Calculated properties

| crystal | theory | remark | separation from the next energy level [meV] |
|---|---|---|---|
| InP with 4×10¹³ cm⁻³ C at +0.6% strain | VASP (r2SCAN) | the next with an even envelope | 27.7 |